DFT results

r²SCAN+rVV10 gives monoclinic SnMgBr₄ in P2/m, no. 10 a shortest Mg–Br bond length of 2.70 Å and a shortest Sn–Br bond length of 2.97 Å.